First-principles data

PET-MAD-S 1.6 (machine-learned potential) run on ordered Ga₀.₄Al₀.₆ (C2/m), -1.2% biaxial strain in the (001) plane finished: energy relative to the unstrained structure = 1.107 meV atom⁻¹, mean biaxial stress (tension positive) = -0.957 GPa